Computed values

HfRu2Ga [P4/mmm]; GGA-PBEsol; minimum optical phonon frequency ω_min at the Γ point (imaginary modes negative): 109.5 cm^-1; phonon-induced electrical resistivity parallel to the basal plane at 300 K: 14.30 micro-ohm cm; ρ_c (phonon-limited, 300 K): 8.453 micro-ohm cm; electron-phonon coupling constant λ: 0.269; electronic mean free path ℓ at 300 K: 10.30 nm
AlBNP [Pmm2], under biaxial strain of -3% in the (010) plane; CHGNet 0.3.0 (machine-learned potential) (remark: doubtful: it relaxed to a cell whose proportions differ from the given one's by over 8%); minimum optical phonon frequency ω_min at the Γ point (imaginary modes negative): 172.5 cm^-1
AgCd2AlTe4 [I-42m], +3% biaxial strain parallel to (001), zero out-of-plane strain; HSE06 hybrid DFT; minimum optical phonon frequency ω_min at the Γ point (imaginary modes negative): 38.37 cm^-1
β′-molybdenum trioxide [P21/c], under biaxial strain of -2% in the (001) plane; GGA-PBEsol; minimum optical phonon frequency ω_min at the Γ point (imaginary modes negative): 35.67 cm^-1; one-third of the trace of the high-frequency dielectric tensor: 6.358; mean long-wavelength refractive index: 2.522; vs experiment: unstrained MoO3 (Pnma): electronic permittivity 5.31, refractive index 2.3
Co2PtPd [P4/mmm]; GGA-PBEsol; minimum optical phonon frequency ω_min at the Γ point (imaginary modes negative): 119.0 cm^-1
ScAlN2 [P4/nmm], under 1.5 GPa pressure; r2SCAN meta-GGA; minimum optical phonon frequency ω_min at the Γ point (imaginary modes negative): 113.7 cm^-1
L10 CoPt [P4/mmm]; r2SCAN meta-GGA; minimum optical phonon frequency ω_min at the Γ point (imaginary modes negative): 156.4 cm^-1
Hg3STe2 [P63mc]; Stillinger-Weber (force field); minimum optical phonon frequency ω_min at the Γ point (imaginary modes negative): 19.36 cm^-1
zinc-blende BP [F-43m], -0.8% uniaxial strain along [001]; r2SCAN meta-GGA; minimum optical phonon frequency ω_min at the Γ point (imaginary modes negative): 822.2 cm^-1
Ga3AlN4 [I-42m], -4.5% [001] uniaxial strain; GGA-PBEsol; minimum optical phonon frequency ω_min at the Γ point (imaginary modes negative): 207.2 cm^-1
SnGe3Si6 [R3m], under biaxial strain of -1.2% in the (0001) plane; GGA-PBEsol; minimum optical phonon frequency ω_min at the Γ point (imaginary modes negative): 45.79 cm^-1
TiVSi [P4/nmm], +1% [100] uniaxial strain; MACE-MPA-0 (machine-learned potential); minimum optical phonon frequency ω_min at the Γ point (imaginary modes negative): 152.8 cm^-1
Ga2B2P3Sb [R3m], in the unit cell of Al2B2P3Sb; r2SCAN meta-GGA; minimum optical phonon frequency ω_min at the Γ point (imaginary modes negative): 73.25 cm^-1
TiMo4Al3 [I4/mmm], on the lattice of TiCu4Al3; r2SCAN meta-GGA; minimum optical phonon frequency ω_min at the Γ point (imaginary modes negative): -67.31 cm^-1
In4PSb3 [R3m], in the unit cell of Ga4PSb3; PET-OMAD-S (machine-learned potential); minimum optical phonon frequency ω_min at the Γ point (imaginary modes negative): -28.28 cm^-1
orthorhombic indium vanadate, -0.8% [100] uniaxial strain; GGA-PBEsol; minimum optical phonon frequency ω_min at the Γ point (imaginary modes negative): 101.9 cm^-1; one-third of the trace of the high-frequency dielectric tensor: 4.158; mean long-wavelength refractive index: 2.039
silicon-III, under 8 GPa pressure; modified Tersoff (force field); minimum optical phonon frequency ω_min at the Γ point (imaginary modes negative): -116.7 cm^-1
NbRuNiAl [I-4m2]; HSE03+SOC; minimum optical phonon frequency ω_min at the Γ point (imaginary modes negative): 154.6 cm^-1
La3ZnIn2 [P4/mmm]; PET-MAD-S 1.6 (machine-learned potential); minimum optical phonon frequency ω_min at the Γ point (imaginary modes negative): 45.48 cm^-1
tetradymite-type Sb2SeTe2 [R-3m], under 2 GPa pressure; r2SCAN+D3(BJ); minimum optical phonon frequency ω_min at the Γ point (imaginary modes negative): 49.31 cm^-1
In2BiSbS6 [Pmn21], under biaxial strain of +1.5% in the (100) plane; MACE-MPA-0 (machine-learned potential); minimum optical phonon frequency ω_min at the Γ point (imaginary modes negative): 11.85 cm^-1
LaAg2Ga2 [I4/mmm]; GGA-PBEsol; minimum optical phonon frequency ω_min at the Γ point (imaginary modes negative): 49.82 cm^-1; phonon-induced electrical resistivity parallel to the basal plane at 300 K: 23.96 micro-ohm cm; ρ_c (phonon-limited, 300 K): 15.08 micro-ohm cm; electron-phonon coupling constant λ: 0.488; electronic mean free path ℓ at 300 K: 6.811 nm
Cu3VS3Te [R3m]; r2SCAN meta-GGA; minimum optical phonon frequency ω_min at the Γ point (imaginary modes negative): 82.90 cm^-1
BiSbTe3 [P2/m], under 1 GPa pressure; r2SCAN+D3(BJ); minimum optical phonon frequency ω_min at the Γ point (imaginary modes negative): 36.87 cm^-1